First-principles data

| compound | space group | system | experiment | functional | remark | electron effective mass [m_e] |
|---|---|---|---|---|---|---|
| Li5PSe | P4/mmm, no. 123 | - | - | WC | - | 0.47 |
| RbCaH3 | Pm-3m | +1.6% biaxial strain in the (001) plane | - | HSE06 | doubtful | 0.49 |
| Hg3Pb3S2Se4 | Cm, no. 8 | - | - | LDA | - | 0.32 |
| K5AgO2Po | P4/mmm | - | - | PBEsol | - | 0.44 |
| B2GaNP2 | P3m1, no. 156 | - | - | PBEsol | - | 0.24 |
| Ba4Br5Sb | C2/m, no. 12 | - | - | HSE06 | - | 0.73 |
| O2Se | Aea2, no. 41 | - | - | LDA | - | 1.26 |
| C | C2/m | -0.5% uniaxial strain along [100] | unstrained C (diamond, Fd-3m): electron mass = 0.386 m_e (single crystal, conductivity, time-resolved cyclotron resonance) | PBEsol | - | 0.44 |
| Ba2O4Si | P2_1/m, no. 11 | (100) in-plane biaxial strain of -3.6% | - | HSE06 | - | 0.46 |
| Y3ScO6 | R-3 | +2.25% biaxial strain in the (10-10) plane, other dimensions held | - | PBEsol | - | 0.53 |
| CHF3 | P63 | at 3 GPa | - | rVV10 | - | 3.58 |
| C10H8N2 | P21/c | +3% uniaxial strain along [001] | - | r²SCAN+D3(BJ) | - | 4.25 |
| CaCdMo2O8 | I-4, no. 82 | - | - | LDA | - | 1.11 |
| C6H4BrNO | P2_1/c, no. 14 | under 4 GPa | - | HSE06+D3 | - | 3.35 |
| CaS3Zn2 | C2/m, no. 12 | - | - | r2SCAN | doubtful | 0.50 |
| I5Nb | P-1, no. 2 | under 2 GPa | - | rev-vdW-DF2 | doubtful | 1.36 |
| α-CoNaO2 | - | [1-100] axis strained uniaxially by +0.5% | - | WC | doubtful | 1.10 |
| ordered GaP0.875Sb0.125 | I-42m, no. 121 | (001) in-plane biaxial strain of +1.6% | - | r2SCAN | - | 0.35 |
| Pb4SSnTe4 | I4/mmm, no. 139 | - | - | PBEsol | doubtful: the gap is so narrow that the bands may be inverted | 0.16 |
| Ga2Se2Te | P1, no. 1 | (001) in-plane biaxial strain of -2.4% | - | GLLB-SC | doubtful | 0.30 |
| GeO5Sc2 | C2/c, no. 15 | [010] axis strained uniaxially by +2% | - | AM05 | - | 0.97 |
| AsBrSr2 | R-3m, no. 166 | fixed Sr2AsCl cell | - | LDA | doubtful | 0.40 |
| scheelite-type MoO4Sr | I4_1/a, no. 88 | under 16 GPa | - | GLLB-SC | - | 3.94 |
| Ca3Mg6Sb2PAs3 | P31m | - | - | sX-LDA | - | 0.33 |
| β-Ge3N4 | P63/m | +1.2% shear strain between [1-100] and [11-20] | - | AM05 | - | 0.27 |
| S | C2/c, no. 15 | - | - | r²SCAN+D3(BJ) | - | 0.46 |
| AlNbO6Sr2 | Fm-3m, no. 225 | (111) in-plane biaxial strain of +2.25% | - | BEEF-vdW | doubtful: the result may have an error that comes from the set-up or the analysis | 0.98 |
| FKO3SiSr | P-6m2, no. 187 | - | - | LDA | - | 0.56 |
| high-pressure clinoenstatite (MgSiO3) | C2/c | +5.4% shear strain between [001] and [010] | - | r2SCAN | - | 0.42 |
| K2Se5 | C2/m, no. 12 | under 2 GPa | - | HSE06 | - | 0.38 |
| C2HgN2Se2 | C2/m, no. 12 | - | - | TM | - | 0.67 |
| Na2CuAsO4 | P1 | - | - | PBEsol | - | 0.56 |